Computed values

[r2SCAN+rVV10//rev-vdW-DF2] NH₂NH on Cl/Ru(0001) at an Cl precoverage of 5.9 atoms/nm², surface cell area 1.02 nm² (remark: the same calculation in rev-vdW-DF2 missed its lab check on clean surfaces): E_f (vs. NH₃(g), H₂(g)) = 0.55 eV, coverage-induced change in adsorption energy from the clean surface (positive if weaker) = 0.50 eV
[r2SCAN with a full core hole] amorphous In-Ga-Zn-O (In:Ga:Zn = 2:1:1), O atom (neighbours Ga at 1.93 Å (which has 5 O), Zn at 1.98 Å (4 O), In at 2.25 Å (5 O), In at 2.37 Å (5 O); 2.55 Å from the defect) at an O vacancy (charge 0; the missing O was bonded to 1 In, 1 Ga and 1 Zn; nearest metals Ga at 1.4 Å, In at 1.8 Å, Zn at 2.0 Å, In at 3.6 Å and In at 3.8 Å) (remark: such values missed their lab check; a learned potential made the glass): O K-edge XANES onset shift (same atom, with defect minus without) = -0.17 eV, O K-edge absorption centroid shift relative to the same atom without the defect = -0.02 eV
[r²SCAN] cubic CoSi₂ (space group Fm-3m), cleavage along a (111) plane doped with Fe at Co sites, C1 fluorite type, Fe density 2.05 nm⁻² (1/4 planar primitive cells), cell kept neutral, split between atomic planes 1.53 Å apart, Si as the outermost layer on each side: largest magnetic moment on any atom after rigid separation by 0.25 Å = 0.70 μ_B, largest magnetic moment on any atom after rigid separation by 0.45 Å = 0.86 μ_B, largest magnetic moment on any atom after rigid separation by 0.65 Å = 0.88 μ_B, largest magnetic moment on any atom after rigid separation by 0.9 Å = 0.79 μ_B, largest magnetic moment on any atom after rigid separation by 1.4 Å = 0.71 μ_B, largest magnetic moment on any atom after rigid separation by 2.2 Å = 1.31 μ_B
[r²SCAN] interstitial O near the a-HfO₂/a-SiO₂ interface, z = 5.3 Å into a-HfO₂ (z = 0 at interface 1), nearest bonded atoms 2 O at q = +2 and 3 Hf at q = -2 (remark: one site in one model; a metastable level in HSE06; the glass itself may hold the carrier; the defect moves or rebonds away from this site; the same calculation in HSE06 missed its lab check): thermodynamic transition level ε(-1/-2) relative to the valence band maximum of amorphous HfO₂ = 0.60 eV
[one-shot HSE06 on r2SCAN+rVV10 orbitals and geometries] a free-standing (201) film of 8 cation layers cut from antipolar orthorhombic (Pbca) Hf0.5Zr0.5O2, indexed on a 10.0 × 5.2 × 5.1 Å cell, Hf and Zr in alternate planes, with 3 H2O taken up on each face per 75 Å² cell (remark: not checked against measurements; sensitive to the arrangement of H; the k-mesh can miss a band edge): bulk-referenced EA on the higher-vacuum-level side of the slab = 2.35 eV, electron affinity from the bulk CBM at the surface with the lower vacuum level = 2.00 eV
[PBEsol on rescaled r2SCAN geometries] RhSi (space group Pnma), Cl trapped at a vacancy of Rh, Cl next to 4 Si and 1 Rh, including the vacancy's formation, Cl taken from Cl2 gas, removed Rh referred to the pure element (remark: not checked against measurements): solution energy without ZPE correction = 3.97 eV, heat of solution with the ZPE correction calculated in r2SCAN = 4.01 eV
[r2SCAN-D4/SMD//B3LYP-D4 with no outer waters and a literature proton hydration energy] reaction [Ce(C₆H₆O₇)(H₂O)₅]²⁺ ⇌ [Ce(C₆H₅O₇)(H₂O)₅]⁺ + H⁺ in aqueous solution, ligand, in any protonation state: citrate (remark: the same calculation in ωB97M-V/SMD missed its lab check; the method's mean absolute error on like measurements is 4.0 log units): acidity constant pK_a at 25 °C = -1.2
[HSE06 on r2SCAN geometries] amorphous In-Ga-Zn-O (In:Ga:Zn = 2:3:1), O atom (bonded to 4 Ga; 2.53 Å from the defect) at an O vacancy holding one H (charge -1; as H on metal; the missing O was bonded to 1 In, 2 Ga and 1 Zn; nearest metals In at 1.6 Å, Ga at 2.0 Å, Ga at 2.1 Å, Zn at 2.7 Å and Ga at 3.5 Å) (remark: such values missed their lab check; a learned potential made the glass; it may ionize in a larger cell; metals trap two of the electrons, and in HSE06 such forms are almost never as stable as charge +1): ¹⁷O quadrupole coupling constant (C_Q) = 3.93 MHz
[r2SCAN molecular dynamics] initially bare Si(111), with adatoms and rest atoms (2×2), then modified (added H: 2.6 per nm²), recoil ejection of SiH from the surface, kick along the outward normal to the group SiH as a whole, which has 3 Si-Si bonds to the surface and whose Si lies 2.86 Å below the highest atom, 1.54 nm² cell at 0 K, one trajectory after a recoil of 8.937 eV: kinetic energy of SiH along the surface normal at t = 7.12 fs = 7.94 eV, kinetic energy of SiH along the surface normal at t = 14.88 fs = 5.60 eV, kinetic energy of SiH along the surface normal at t = 24.45 fs = 3.17 eV, kinetic energy of SiH along the surface normal at t = 36.15 fs = 1.80 eV, kinetic energy of SiH along the surface normal at t = 52.06 fs = 1.01 eV, kinetic energy of SiH along the surface normal at t = 75.76 fs = 0.48 eV
[HSE06-D3(BJ)//r2SCAN+rVV10 with a CCSD(T) cluster correction] (111) face of germanium capped with chlorine atoms, reaction PH3(g) + Cl* → PH2* + HCl(g) (exchange with a surface group; the two bonds swap partners) at a surface Ge atom, 1.25 nm² surface cell (remark: not checked against measurements; a higher saddle may lie on the way; the saddle covers only a later part of the step; the saddle covers only part of the step): barrier for the back reaction of the adsorbed products = 1.55 eV
[ωB97X-D3(BJ)] gaseous CoI(CO)3: dipole moment = 4.57 D
[harmonic transition-state theory on rev-vdW-DF2] B–I bond cleavage in adsorbed BI on Mo(111), leaving B* and I* (remark: this method missed its lab check on barriers; no saddle, as the path falls straight to the products; a reactant or product has no intact minimum): log10 of the backward rate constant in site⁻¹ s⁻¹ at 300 °C and unit coverages = -37.0
[r2SCAN on HSE06 geometries] monoclinic ZrO2 (space group P21/c), Si on Zr's site next to Si on Zr's site, charge +1, spin 1/2, about C1 symmetry, nucleus: O with 2 Si at 1.66 to 1.88 Å and 1 Zr at 2.37 Å, 4.26 Å from the atom with the most spin: N↑ − N↓ in the atom's Voronoi cell = 0.026 electrons
[HSE06] cubic C (space group Fd-3m), substitutional Hg dopant, charge -1, spin 1/2, about C3v symmetry, nucleus: C with 4 C at 1.52 to 1.55 Å, 2.28 Å from the atom with the most spin, mean of 3 alike: smallest-magnitude principal value of the ¹³C hyperfine tensor = 29.1 MHz, principal ¹³C hyperfine coupling constant of intermediate magnitude = 29.3 MHz, ¹³C hyperfine tensor eigenvalue with the largest absolute value = 41.1 MHz, core polarisation term of the ¹³C isotropic HFCC = -3.48 MHz
[r2SCAN ΔSCF on r2SCAN+rVV10 geometries] fluorinated m-HfO₂(001) with 7.6 bridging F/nm², N atom (bonded to N and O) of intact adsorbed N2O, adsorption density 0.95 nm⁻² (remark: not checked against measurements; one of several forms of this termination; the surface is metastable, as it has a lower form; less sure, as electrons probably drifted into a level that the hole pulls down): core-level N 1s binding-energy shift (relative to N bonded to N and O in gaseous N2O) = -0.87 eV, final-state (screening) part of the N 1s shift (relative to N bonded to N and O in gaseous N2O) = -1.96 eV
[PBEsol] (101) surface of α-cristobalite SiO₂ with 4.9 Q³ silanols/nm², band of the bend of OH bonded to Si (mixed with the Si-O stretch of OH bonded to Si; motion of the slab's own bonds; the 2nd highest in wavenumber of 3 such; one mode per cell) at the reacting site after the step Ge-O-H* + HfCl4 → Ge-O-HfCl3* + HCl (earlier: GeCl4 binds at O-H and loses Cl as HCl, then H2O replaces the grafted group's Cl with OH, releasing HCl (three times)), cell area 1.6 nm² (remark: not checked against measurements; the product may have lower forms): infrared intensity per cell for polarization perpendicular to the surface = 0.1 km/mol